First-principles data

formula; space group; case; functional; result
C23H25NO4; P-1; -; r²SCAN+D3(BJ); lowest ω_opt(Γ) (< 0 if imaginary) 27.09 cm-1
cubic Co4N; Pm-3m; +1.5% (001) biaxial strain; DFT-PBEsol; net magnetization 1.25 μ_B/atom